Relaxed structures from a DFT study of Ga on As's site near the interface of HfO2 on GaAs(110)

They can include metastable forms and reference structures, such as a clean host or a free molecule. Learned potentials proposed many of the starting structures, and made any amorphous part.

A periodic cell (As47Ga49H4Hf39O78, charge +1, net moment 1 μB), relaxed in r2SCAN:
217
Lattice="11.3358 0 0 0 12.0234 0 -0.0142 0.5917 27.5038" pbc="T T T"
Ga 8.186 2.26 0.1
As 1.233 0.096 0.311
As 6.874 4.362 0.288
Ga 2.815 2.035 0.434
As 1.31 4.028 0.429
Ga 8.672 10.363 0.483
Ga 8.479 6.152 0.627
Ga 2.642 10.142 0.578
As 1.276 8.07 0.725
As 7.316 8.307 0.659
Ga 2.608 6.019 0.804
Ga 5.824 0.164 2.19
As 9.793 2.157 2.187
Ga 11.329 0.208 2.403
As 4.28 2.097 2.414
Ga 11.285 4.067 2.443
Ga 5.638 4.154 2.412
As 4.291 10.22 2.375
As 4.299 6.187 2.515
Ga 5.679 8.218 2.509
As 9.93 6.12 2.559
As 9.938 10.229 2.561
Ga 11.232 8.179 2.697
As 7.059 0.139 4.342
Ga 8.491 2.127 4.287
As 1.407 0.182 4.429
Ga 2.896 2.13 4.433
As 1.443 4.124 4.394
As 7.06 4.123 4.42
Ga 2.843 10.207 4.396
Ga 8.454 6.128 4.498
Ga 2.833 6.155 4.493
As 7.081 8.166 4.508
Ga 8.474 10.189 4.507
As 1.444 8.179 4.557
As 9.9 2.144 6.321
Ga -0.001 4.135 6.368
Ga 5.663 4.135 6.439
As 4.228 10.167 6.424
Ga 5.659 12.149 6.353
Ga 11.328 0.148 6.451
As 4.259 2.133 6.459
As 4.251 6.144 6.506
As 9.917 6.147 6.462
Ga 0.003 8.153 6.535
Ga 5.646 8.162 6.483
As 9.918 10.153 6.497
Ga 8.469 2.128 8.315
As 7.102 12.12 8.332
Ga 2.827 2.132 8.445
As 1.412 4.144 8.366
As 7.07 4.15 8.447
Ga 2.823 10.176 8.441
Ga 2.828 6.131 8.515
Ga 8.494 6.149 8.452
As 1.435 8.148 8.524
As 7.038 8.141 8.506
Ga 8.525 10.117 8.519
As 1.398 12.17 8.48
As 9.923 2.125 10.275
Ga 5.721 12.12 10.334
As 4.289 2.093 10.419
Ga -0.005 4.09 10.359
Ga 5.626 4.144 10.448
As 9.919 6.131 10.441
Ga 0.056 8.085 10.55
Ga 5.576 8.153 10.502
As 10.001 10.122 10.518
As 4.196 10.186 10.463
Ga 0.033 12.17 10.537
As 4.126 6.091 10.624
Ga 1.65 4.056 12.123
As 7.304 12.2 12.213
Ga 8.546 2.296 12.253
Ga 8.389 6.22 12.345
As 7.05 4.19 12.43
Ga 3.062 2.053 12.54
As 7.023 8.236 12.455
Ga 8.584 10.126 12.507
Ga 2.773 10.189 12.498
As 1.45 8.116 12.611
As 1.414 12.236 12.627
Ga 2.913 6.105 12.994
Ga 5.705 12.047 13.942
As 10.274 2.516 14.038
Ga 0.131 4.843 14.004
As 9.654 6.364 14.403
Ga 11.17 8.319 14.439
As 4.166 10.214 14.431
Ga 5.761 4.143 14.531
Ga 5.728 8.285 14.544
As 4.404 2.05 14.552
Ga 11.169 12.321 14.62
As 9.779 10.31 14.692
As 4.453 6.193 14.889
H 9.37 2.83 15.224
O 1.279 5.29 15.336
O 6.501 11.683 15.607
H 6.688 8.55 15.743
O 7.071 4.138 15.95
O 0.4 8.102 16.324
O 0.079 0.78 16.508
Hf 4.378 11.963 16.638
Hf 8.355 5.661 16.761
Hf 1.545 6.345 16.886
O 8.673 7.918 17.227
O 9.077 3.862 17.331
O 6.549 6.313 17.436
Hf 10.243 9.104 17.369
Hf 7.252 11.659 17.395
O 3.079 1.237 17.456
O 5.853 1.227 17.47
O 2.733 10.794 17.489
O 8.524 1.359 17.642
Hf 6.926 2.903 17.617
O 3.21 7.537 17.636
Hf 10.391 2.372 17.667
O 2.857 4.967 17.732
O 5.078 3.816 17.815
O 5.374 10.548 17.792
O 8.989 10.698 17.826
O 0.157 5.539 17.984
Hf 4.631 5.975 17.98
Hf 1.296 12.233 18.062
O 1.082 2.498 18.213
Hf 3.206 3.062 18.391
Hf 3.707 9.337 18.492
O 0.063 10.455 18.702
O 8.713 5.988 18.768
Hf 7.412 7.601 18.945
O 10.801 0.965 19.136
O 10.661 7.952 19.057
O 5.273 7.787 19.218
O 7.263 11.827 19.497
Hf 10.547 5.933 19.647
Hf 9.337 11.708 19.632
O 7.159 3.245 19.654
O 10.425 3.494 19.689
O 2.155 9.097 19.874
O 7.707 9.311 19.884
O 1.93 0.697 19.985
O 4.34 2.167 20.033
O 4.928 5.245 19.965
O 2.247 3.773 20.064
O 4.203 10.399 20.229
Hf 0.169 9.17 20.395
Hf 0.722 2.429 20.458
Hf 6.282 10.507 20.651
O 7.243 6.853 20.836
Hf 8.775 3.412 20.943
O 8.936 1.271 20.984
Hf 5.529 3.472 20.965
O 0.67 6.399 21.034
O 10.139 10.62 21.113
Hf 3.493 0.603 21.243
O 9.403 5.306 21.233
Hf 5.25 6.8 21.264
O 3.282 7.081 21.449
Hf 2.261 5.182 21.569
O 5.429 12.13 21.614
O 10.046 8.056 21.691
Hf 3.127 9.18 21.753
O 5.29 8.838 21.875
O 0.159 1.292 22.099
O 0.884 3.711 22.127
O 7.214 4.353 22.118
O 4.11 4.304 22.24
O 1.142 8.926 22.248
O 7.531 10.868 22.344
O 2.888 1.885 22.579
Hf 8.17 6.277 22.589
O 3.054 11.077 22.577
O 5.927 2.332 22.712
Hf 9.191 9.586 22.755
Hf 9.66 0.905 22.883
O 9.316 3.006 22.867
Hf 0.192 7.257 23.076
O 5.864 6.514 23.184
O 7.737 8.276 23.349
O 1.77 5.904 23.388
Hf 6.251 12.284 23.415
O 9.984 6.059 23.624
Hf 0.934 2.428 23.762
O 10.019 11.151 23.817
Hf 5.795 8.658 23.916
O 3.527 8.822 23.942
Hf 4.216 3.056 23.959
Hf 7.584 3.195 24.012
O 7.902 1.149 24.058
O 10.25 8.605 24.193
O 5.529 10.612 24.305
O 4.581 0.97 24.493
O 7.801 5.334 24.489
O 10.703 1.456 24.629
Hf 3.406 11.398 24.569
O 1.709 12.452 24.678
O 2.421 3.223 24.843
O 3.996 5.056 24.783
O 0.174 4.227 24.898
O 5.907 3.54 25.023
Hf 5.806 5.693 25.204
O 0.874 7.279 25.178
Hf 2.024 5.259 25.295
O 0.952 9.878 25.343
Hf 9.806 5.09 25.384
Hf 11.295 11.675 25.412
O 5.673 7.632 25.568
Hf 2.547 8.542 25.668
O 8.801 3.376 25.792
Hf 10.722 8.576 26.1
O 3.41 10.316 26.319
O 3.104 6.773 26.433
O 9.724 6.784 26.575
O 9.997 10.429 26.614
H 3.864 2.6 26.793
H 6.389 8.867 26.976
As 7.015 0.69 27.494

A periodic cell (As47Ga49H4Hf39O78, charge +2), relaxed in r2SCAN:
217
Lattice="11.3358 0 0 0 12.0234 0 -0.0142 0.5917 27.5038" pbc="T T T"
As 7.026 0.132 0.012
Ga 8.192 2.279 0.128
As 1.231 0.122 0.305
As 6.879 4.378 0.292
Ga 2.804 2.074 0.456
As 1.284 4.056 0.466
Ga 8.67 10.385 0.488
Ga 8.481 6.171 0.629
Ga 2.642 10.166 0.574
As 1.278 8.09 0.721
As 7.315 8.329 0.656
Ga 2.606 6.034 0.808
Ga 5.821 0.225 2.216
As 9.799 2.211 2.222
Ga 11.329 0.259 2.404
As 4.267 2.154 2.444
Ga 5.634 4.201 2.42
As 4.293 10.272 2.375
Ga 11.29 4.119 2.522
As 4.294 6.232 2.515
Ga 5.677 8.265 2.509
As 9.927 6.17 2.572
As 9.934 10.282 2.564
Ga 11.229 8.232 2.695
Ga 8.497 2.21 4.324
As 7.052 0.228 4.379
As 1.41 0.263 4.431
As 7.053 4.193 4.433
Ga 2.841 10.292 4.392
Ga 2.886 2.217 4.473
As 1.426 4.203 4.522
Ga 2.825 6.227 4.495
Ga 8.452 6.195 4.512
As 7.078 8.236 4.511
Ga 8.462 10.271 4.509
As 1.448 8.256 4.55
Ga 0.001 0.255 6.449
Ga 5.655 0.252 6.395
As 9.917 2.248 6.37
Ga 5.647 4.224 6.443
As 4.228 10.279 6.424
As 4.222 2.242 6.526
As 4.24 6.234 6.502
As 9.919 6.242 6.483
Ga 5.626 8.27 6.473
Ga 11.324 8.258 6.511
As 9.928 10.268 6.487
Ga 0.011 4.238 6.569
As 7.103 0.25 8.385
Ga 8.515 2.264 8.372
As 7.081 4.25 8.436
Ga 8.468 6.273 8.439
Ga 2.805 10.296 8.417
As 1.388 0.262 8.497
Ga 2.776 2.277 8.521
Ga 2.786 6.24 8.477
As 1.427 8.264 8.495
As 7.085 8.302 8.45
Ga 8.539 10.284 8.495
As 1.351 4.274 8.712
Ga 5.67 0.236 10.353
As 9.954 2.303 10.379
Ga 5.678 4.221 10.438
As 4.328 6.274 10.413
Ga 5.665 8.364 10.421
As 4.179 10.306 10.44
Ga 0.012 0.302 10.536
As 4.244 2.244 10.498
As 9.838 6.309 10.455
Ga 0.009 8.229 10.471
As 9.995 10.266 10.518
Ga 11.269 4.353 10.856
As 7.239 12.221 12.244
Ga 8.491 2.275 12.291
As 7.085 4.249 12.414
Ga 8.351 6.34 12.382
Ga 2.725 10.333 12.434
Ga 3.288 6.646 12.527
As 1.421 8.209 12.533
As 6.995 8.338 12.457
Ga 8.595 10.196 12.512
Ga 3.103 2.106 12.648
As 1.369 0.35 12.654
Ga 11.186 4.592 13.526
Ga 2.631 4.313 13.844
Ga 5.699 12.016 14.004
As 10.095 2.395 14.149
As 9.671 6.274 14.405
Ga 11.175 8.22 14.415
As 4.039 10.264 14.433
Ga 5.831 4.105 14.484
Ga 5.659 8.439 14.483
Ga 11.146 12.263 14.646
As 4.438 2.055 14.685
As 4.352 6.16 14.706
As 9.817 10.226 14.683
O 1.267 4.994 14.968
H 9.15 2.654 15.305
O 6.48 11.529 15.635
H 6.473 8.373 15.802
O 7.056 4.103 15.941
O 0.437 7.966 16.272
O 0.098 0.693 16.512
Hf 8.349 5.596 16.74
Hf 1.586 6.173 16.651
Hf 4.396 11.836 16.708
O 8.656 7.86 17.191
O 9.056 3.785 17.325
Hf 10.26 9.009 17.346
O 6.514 6.244 17.416
Hf 7.285 11.578 17.414
O 3.09 1.121 17.486
O 5.881 1.143 17.477
O 2.886 4.812 17.496
O 2.747 10.677 17.509
O 8.538 1.278 17.627
Hf 10.402 2.296 17.639
Hf 6.942 2.83 17.62
O 3.15 7.368 17.598
O 5.097 3.743 17.837
O 0.21 5.484 17.819
O 9.02 10.611 17.836
O 5.39 10.452 17.851
Hf 4.631 5.864 18.015
Hf 1.296 12.125 18.074
O 1.09 2.429 18.183
Hf 3.197 2.966 18.362
Hf 3.678 9.188 18.513
O 8.732 5.928 18.728
O 0.096 10.353 18.679
Hf 7.397 7.531 18.926
O 10.652 7.851 19.017
O 10.812 0.9 19.12
O 5.237 7.708 19.189
O 7.284 11.766 19.496
O 7.168 3.184 19.647
O 10.447 3.455 19.647
Hf 10.594 5.811 19.555
Hf 9.349 11.653 19.644
O 7.666 9.238 19.848
O 2.152 8.976 19.869
O 1.928 0.646 19.98
O 4.326 2.117 20.022
O 2.237 3.766 20
O 4.895 5.195 19.952
O 4.171 10.313 20.228
Hf 0.734 2.382 20.442
Hf 0.164 9.05 20.379
Hf 6.257 10.444 20.624
O 7.226 6.779 20.805
Hf 8.787 3.385 20.935
O 8.959 1.232 20.971
Hf 5.529 3.407 20.953
O 0.669 6.361 20.961
O 10.152 10.533 21.085
Hf 3.481 0.555 21.249
O 9.429 5.279 21.173
Hf 5.244 6.734 21.291
Hf 2.252 5.15 21.549
O 3.282 7.033 21.456
O 5.42 12.081 21.582
O 10.033 8 21.7
Hf 3.124 9.13 21.767
O 5.295 8.776 21.861
O 0.167 1.264 22.088
O 0.889 3.675 22.096
O 7.233 4.319 22.097
O 4.121 4.283 22.214
O 1.137 8.872 22.235
O 7.525 10.818 22.314
O 2.889 1.863 22.562
Hf 8.196 6.247 22.56
O 3.047 11.037 22.58
O 5.925 2.298 22.684
Hf 9.196 9.553 22.75
Hf 9.669 0.883 22.881
O 9.327 2.983 22.852
Hf 0.186 7.223 23.088
O 5.873 6.475 23.187
O 7.742 8.234 23.324
O 1.756 5.862 23.372
Hf 6.255 12.25 23.383
O 9.995 6.003 23.604
Hf 0.937 2.408 23.757
O 10.024 11.126 23.803
Hf 4.222 3.041 23.945
Hf 5.805 8.629 23.908
O 3.534 8.778 23.936
O 7.901 1.122 24.035
Hf 7.601 3.173 24.015
O 10.25 8.571 24.193
O 5.528 10.587 24.283
O 4.592 0.953 24.47
O 7.813 5.314 24.471
O 10.703 1.439 24.62
Hf 3.408 11.39 24.568
O 1.712 12.446 24.668
O 2.428 3.206 24.828
O 4.001 5.042 24.775
O 0.18 4.205 24.908
O 5.914 3.518 25.001
Hf 5.817 5.67 25.206
O 0.879 7.258 25.171
Hf 2.028 5.244 25.296
O 0.951 9.865 25.327
Hf 9.81 5.075 25.391
Hf 11.298 11.66 25.411
O 5.693 7.611 25.561
Hf 2.548 8.53 25.67
O 8.803 3.364 25.789
Hf 10.722 8.571 26.105
O 3.41 10.312 26.31
O 3.104 6.762 26.431
O 9.724 6.781 26.57
O 9.998 10.426 26.609
H 3.86 2.66 26.819
H 6.391 8.901 26.971

A periodic cell (As47Ga49H4Hf39O78, charge +4), relaxed in r2SCAN:
217
Lattice="11.3358 0 0 0 12.0234 0 -0.0142 0.5917 27.5038" pbc="T T T"
As 7.054 0.108 0.031
Ga 8.19 2.266 0.085
As 1.248 0.099 0.313
As 6.893 4.367 0.293
Ga 2.834 2.017 0.445
As 1.351 4.02 0.502
Ga 8.694 10.341 0.468
Ga 8.508 6.143 0.626
Ga 2.657 10.136 0.566
As 1.295 8.073 0.734
As 7.333 8.297 0.652
Ga 2.632 6.019 0.801
Ga 5.839 0.196 2.204
As 9.81 2.195 2.219
Ga 0.014 0.235 2.399
Ga 5.658 4.181 2.402
As 4.308 10.26 2.374
As 4.288 2.146 2.457
Ga 11.312 4.09 2.509
As 4.315 6.23 2.525
Ga 5.703 8.25 2.499
As 9.949 6.151 2.577
As 9.946 10.272 2.564
Ga 11.248 8.206 2.688
Ga 8.514 2.201 4.304
As 7.06 0.237 4.378
As 1.42 0.26 4.438
As 7.059 4.204 4.439
Ga 2.865 10.276 4.384
Ga 2.899 2.205 4.465
As 1.435 4.204 4.531
Ga 2.842 6.215 4.486
Ga 8.472 6.188 4.505
As 7.088 8.239 4.514
Ga 8.479 10.257 4.5
As 1.454 8.262 4.56
Ga 0.011 0.254 6.446
Ga 5.665 0.251 6.389
As 9.914 2.266 6.371
Ga 5.655 4.222 6.441
As 4.234 10.29 6.427
As 4.221 2.256 6.527
As 4.239 6.25 6.508
As 9.92 6.258 6.488
Ga -0.003 8.261 6.515
Ga 5.644 8.265 6.475
As 9.923 10.287 6.489
Ga 0.019 4.244 6.564
As 7.095 0.274 8.385
Ga 8.515 2.274 8.367
As 7.075 4.273 8.442
Ga 8.476 6.278 8.444
Ga 2.81 10.304 8.418
As 1.381 0.282 8.501
Ga 2.775 2.285 8.519
Ga 2.782 6.252 8.479
As 1.417 8.29 8.503
As 7.086 8.321 8.461
Ga 8.54 10.296 8.501
As 1.342 4.296 8.716
Ga 5.664 0.251 10.358
As 9.948 2.334 10.378
Ga 5.667 4.237 10.442
As 4.317 6.297 10.407
Ga 5.658 8.376 10.426
As 4.172 10.329 10.441
Ga 0.005 0.318 10.544
As 4.232 2.267 10.493
As 9.833 6.335 10.463
Ga 0.002 8.25 10.485
As 9.977 10.294 10.52
Ga 11.278 4.369 10.862
As 7.22 12.248 12.246
Ga 8.476 2.298 12.287
As 7.072 4.273 12.409
Ga 8.34 6.356 12.386
Ga 2.709 10.348 12.432
Ga 3.271 6.66 12.522
As 1.407 8.233 12.534
As 6.982 8.36 12.46
Ga 8.583 10.217 12.524
Ga 3.083 2.125 12.639
As 1.358 0.368 12.655
Ga 11.189 4.603 13.557
Ga 2.637 4.311 13.879
Ga 5.677 12.026 14.007
As 10.086 2.411 14.125
As 9.666 6.293 14.391
Ga 11.162 8.241 14.421
As 4.015 10.282 14.429
Ga 5.825 4.119 14.484
Ga 5.632 8.463 14.479
As 4.411 2.087 14.68
As 4.328 6.165 14.687
As 9.799 10.247 14.679
Ga 11.131 12.28 14.657
O 1.252 4.994 14.974
H 9.178 2.72 15.297
O 6.448 11.534 15.635
H 6.431 8.354 15.802
O 7.047 4.112 15.931
O 0.425 7.979 16.264
O 0.09 0.709 16.506
Hf 8.341 5.61 16.745
Hf 1.581 6.181 16.665
Hf 4.391 11.833 16.725
O 8.65 7.857 17.182
O 9.05 3.796 17.317
O 6.504 6.247 17.416
Hf 10.254 9.008 17.357
Hf 7.29 11.596 17.408
O 3.081 1.125 17.481
O 5.87 1.151 17.473
O 2.881 4.814 17.489
O 2.739 10.678 17.514
O 8.528 1.29 17.601
Hf 6.935 2.838 17.617
O 3.144 7.369 17.599
Hf 10.394 2.307 17.651
O 5.089 3.749 17.837
O 0.203 5.491 17.822
O 9.017 10.616 17.825
O 5.386 10.456 17.863
Hf 4.625 5.863 18.026
Hf 1.287 12.131 18.074
O 1.084 2.427 18.186
Hf 3.188 2.966 18.362
Hf 3.668 9.189 18.518
O 8.725 5.933 18.729
O 0.084 10.356 18.686
Hf 7.392 7.538 18.928
O 10.644 7.853 19.019
O 10.801 0.898 19.117
O 5.232 7.712 19.195
O 7.286 11.771 19.484
O 7.163 3.18 19.642
O 10.44 3.452 19.644
Hf 10.587 5.813 19.56
Hf 9.35 11.64 19.647
O 7.672 9.245 19.846
O 2.146 8.972 19.871
O 1.92 0.646 19.98
O 4.315 2.117 20.022
O 2.227 3.768 19.998
O 4.884 5.195 19.959
O 4.159 10.319 20.231
Hf 0.729 2.38 20.446
Hf 0.16 9.05 20.384
Hf 6.25 10.448 20.608
O 7.224 6.781 20.803
Hf 5.522 3.405 20.948
Hf 8.781 3.376 20.932
O 8.959 1.226 20.974
O 0.662 6.358 20.969
O 10.152 10.53 21.094
Hf 3.478 0.547 21.246
O 9.424 5.271 21.171
Hf 5.24 6.741 21.286
Hf 2.254 5.144 21.548
O 3.278 7.031 21.461
O 5.421 12.085 21.572
O 10.028 7.994 21.7
Hf 3.12 9.128 21.767
O 5.293 8.781 21.859
O 0.169 1.257 22.094
O 0.896 3.666 22.106
O 7.227 4.315 22.091
O 4.114 4.268 22.216
O 1.133 8.872 22.242
O 7.522 10.811 22.307
O 2.89 1.849 22.574
Hf 8.196 6.242 22.552
O 3.053 11.034 22.587
O 5.93 2.296 22.686
Hf 9.191 9.548 22.748
Hf 9.669 0.883 22.883
O 9.323 2.979 22.854
Hf 0.188 7.214 23.078
O 5.868 6.473 23.185
O 7.743 8.227 23.324
O 1.754 5.855 23.373
Hf 6.26 12.242 23.372
O 9.997 5.994 23.597
Hf 0.95 2.391 23.76
O 10.027 11.119 23.806
Hf 4.22 3.031 23.945
Hf 5.811 8.631 23.902
O 3.539 8.772 23.933
O 7.899 1.116 24.038
Hf 7.582 3.165 23.993
O 10.244 8.56 24.196
O 5.533 10.585 24.287
O 4.603 0.948 24.476
O 7.809 5.303 24.462
O 10.711 1.431 24.625
Hf 3.423 11.387 24.568
O 1.716 12.43 24.68
O 2.433 3.192 24.849
O 3.996 5.039 24.765
O 0.185 4.202 24.933
O 5.91 3.519 25.007
Hf 5.812 5.672 25.181
O 0.885 7.248 25.177
Hf 2.029 5.236 25.287
O 0.956 9.845 25.339
Hf 9.801 5.063 25.372
Hf 11.298 11.645 25.396
O 5.692 7.611 25.559
Hf 2.561 8.519 25.655
O 8.797 3.35 25.788
Hf 10.735 8.547 26.091
O 3.416 10.297 26.315
O 3.11 6.753 26.438
O 9.741 6.749 26.579
O 10.01 10.408 26.616
H 3.914 2.587 26.836
H 6.415 8.831 26.962

A periodic cell (As47Ga49H4Hf39O78), relaxed in r2SCAN:
217
Lattice="11.3358 0 0 0 12.0234 0 -0.0142 0.5917 27.5038" pbc="T T T"
As 7.053 0.141 0.002
Ga 8.206 2.305 0.099
As 1.264 0.139 0.304
As 6.894 4.41 0.275
Ga 2.856 2.079 0.448
As 1.345 4.067 0.451
Ga 8.697 10.41 0.499
Ga 8.512 6.185 0.64
Ga 2.673 10.186 0.581
As 1.301 8.115 0.723
As 7.35 8.342 0.652
Ga 2.637 6.062 0.815
Ga 5.862 0.206 2.219
As 9.826 2.2 2.192
Ga 0.032 0.251 2.41
As 4.314 2.137 2.433
Ga 5.674 4.194 2.426
As 4.327 10.258 2.376
Ga 11.331 4.1 2.487
As 4.332 6.226 2.52
Ga 5.718 8.255 2.518
As 9.967 6.152 2.568
As 9.972 10.271 2.567
Ga 11.265 8.217 2.714
Ga 8.537 2.169 4.312
As 1.451 0.222 4.434
As 7.097 0.181 4.37
As 7.095 4.156 4.436
Ga 2.883 10.245 4.411
Ga 2.94 2.17 4.474
As 1.48 4.158 4.453
Ga 2.877 6.189 4.518
Ga 8.496 6.158 4.522
As 7.123 8.201 4.512
Ga 8.515 10.23 4.527
As 1.485 8.211 4.567
As 9.954 2.183 6.342
Ga 5.703 0.169 6.398
As 4.27 10.202 6.433
Ga 0.043 0.191 6.469
As 4.288 2.168 6.513
Ga 0.068 4.169 6.476
Ga 5.704 4.166 6.476
As 4.295 6.174 6.523
As 9.962 6.169 6.482
Ga 5.69 8.199 6.499
As 9.979 10.194 6.499
Ga 0.042 8.181 6.556
Ga 8.531 2.162 8.347
Ga 2.847 10.196 8.447
As 7.145 12.16 8.38
Ga 2.864 2.169 8.528
As 1.448 4.175 8.518
As 7.112 4.164 8.486
Ga 8.531 6.175 8.474
As 1.481 8.153 8.535
As 7.126 8.195 8.487
Ga 8.587 10.171 8.518
As 1.44 12.196 8.502
Ga 2.898 6.155 8.559
As 10.011 2.174 10.295
Ga 5.697 12.168 10.355
As 4.26 2.119 10.547
Ga 5.627 4.153 10.477
As 9.95 6.144 10.46
Ga 5.662 8.221 10.457
As 10.069 10.122 10.52
As 4.226 10.199 10.452
Ga 0.083 4.166 10.609
As 4.286 6.199 10.599
Ga 0.112 8.09 10.575
Ga 0.069 12.191 10.567
Ga 8.507 2.218 12.164
As 7.311 12.124 12.21
Ga 8.352 6.195 12.292
Ga 1.77 4.106 12.38
As 7.065 4.134 12.474
As 7.032 8.228 12.47
Ga 8.627 10.089 12.481
Ga 2.808 10.157 12.489
As 1.545 8.07 12.618
Ga 2.984 2.076 12.733
As 1.467 12.165 12.652
Ga 3.024 6.072 12.82
As 10.028 2.249 14.108
Ga 5.91 11.941 14.093
As 9.497 6.449 14.394
Ga 11.232 8.25 14.407
As 4.221 10.174 14.414
As 4.541 1.891 14.642
Ga 5.819 4.017 14.621
Ga 5.752 8.235 14.592
Ga 11.231 12.186 14.594
As 9.828 10.206 14.691
Ga 10.746 4.48 14.868
As 4.506 6.112 14.881
H 8.954 2.146 15.178
O 1.083 5.049 15.262
O 6.821 11.454 15.661
H 6.671 8.576 15.821
O 7.227 3.866 16.183
O 0.38 8.009 16.323
O 0.109 0.761 16.508
Hf 4.228 11.878 16.593
O 9.921 4.138 16.699
Hf 8.377 5.513 16.665
Hf 1.568 6.252 16.722
O 8.643 7.944 17.228
Hf 10.225 9.109 17.32
O 6.531 6.211 17.378
O 5.815 0.838 17.531
O 3.034 1.173 17.486
Hf 10.501 2.396 17.523
O 3.152 7.449 17.521
O 2.596 10.72 17.455
Hf 7.016 11.032 17.525
O 2.864 4.863 17.593
O 5.113 10.278 17.583
Hf 6.745 2.573 17.732
O 5.042 3.694 17.816
O 9.019 10.762 17.814
O 8.649 1.696 17.897
Hf 4.597 5.895 17.888
O 0.4 5.697 18.131
Hf 1.259 12.185 18.098
O 1.102 2.551 18.206
Hf 3.157 3.022 18.391
Hf 3.557 9.216 18.436
O 8.74 5.826 18.627
O 0.075 10.445 18.663
Hf 7.323 7.488 18.777
O 5.134 7.622 19.137
O 10.51 7.996 19.094
O 10.875 1.023 19.156
O 7.109 9.42 19.175
O 7.222 11.861 19.496
Hf 9.277 11.914 19.529
Hf 10.551 5.975 19.627
O 7.085 3.203 19.672
O 10.409 3.594 19.651
O 4.922 5.198 19.945
O 2.069 9.061 19.872
O 1.923 0.738 19.994
O 4.323 2.157 20.037
O 2.242 3.808 20.065
O 4.162 10.363 20.158
Hf 0.682 2.489 20.421
Hf 0.072 9.224 20.378
Hf 6.199 10.505 20.656
O 7.25 7.037 20.771
Hf 8.739 3.481 20.886
O 8.911 1.364 20.982
Hf 5.484 3.48 20.983
O 9.964 10.661 21
O 0.617 6.439 21.079
O 9.342 5.39 21.193
Hf 5.228 6.797 21.179
Hf 3.445 0.651 21.261
O 3.275 7.101 21.436
Hf 2.226 5.218 21.573
O 5.384 12.142 21.585
O 9.994 8.131 21.712
Hf 3.08 9.197 21.718
O 5.268 8.859 21.823
O 0.157 1.342 22.078
O 0.852 3.759 22.121
O 7.17 4.416 22.067
O 1.087 8.993 22.232
O 4.071 4.33 22.258
O 7.461 10.82 22.308
O 2.868 1.934 22.602
Hf 8.145 6.352 22.554
O 3.034 11.094 22.553
O 5.907 2.355 22.721
O 9.292 3.085 22.827
Hf 9.178 9.651 22.779
Hf 9.666 0.987 22.861
O 5.861 6.561 23.129
Hf 0.178 7.313 23.082
O 1.761 5.955 23.395
O 7.729 8.325 23.362
Hf 6.228 12.312 23.387
O 9.956 6.123 23.598
Hf 0.934 2.481 23.75
O 10.028 11.222 23.779
Hf 5.769 8.683 23.871
O 3.5 8.853 23.914
O 7.89 1.177 24.011
Hf 4.2 3.094 23.981
Hf 7.572 3.235 23.986
O 10.239 8.665 24.214
O 5.501 10.64 24.271
O 7.783 5.378 24.446
O 4.572 0.99 24.477
O 10.7 1.518 24.614
Hf 3.39 11.416 24.552
O 1.706 12.497 24.655
O 3.989 5.096 24.789
O 2.402 3.27 24.857
O 0.158 4.293 24.896
O 5.905 3.585 25.012
Hf 5.805 5.736 25.181
O 0.869 7.333 25.177
Hf 2.014 5.309 25.307
O 0.958 9.935 25.333
Hf 9.779 5.143 25.356
Hf 11.3 11.728 25.404
O 5.652 7.674 25.532
Hf 2.548 8.581 25.666
O 8.784 3.417 25.752
Hf 10.727 8.626 26.114
O 3.422 10.351 26.303
O 3.103 6.816 26.427
O 9.736 6.821 26.562
O 10.011 10.491 26.603
H 3.893 2.649 26.789
H 6.435 8.896 26.959
